Calculated properties

According to DFT-r2SCAN, a substitutional Pb impurity at the Zn site in cubic zinc(II) selenide (charge +2, atom: Se with 3 Zn at 2.53 Å and 1 Pb at 2.66 Å, 2.7 Å from the defect) has a ground-state q_Bader(Se) of -0.66 e. At the r2SCAN (VASP) level, Se substituting for Au at the (111) coherent twin boundary in cubic Au (gold) (Fm-3m) shows a Bader charge of Se at the site nearest the fault plane of -0.1 e, a distance from Se on the site closest to the fault plane to its nearest Au neighbor of 2.957 Å, a distance of the Se atom from its nominal position when occupying the site nearest the fault plane of 0.00 Å, a net atomic charge of Se from Bader analysis, far from the fault of -0.1 e, a shortest Se–Au bond length far from the fault of 2.945 Å and a Se off-site displacement (far from the fault plane) of 0.00 Å.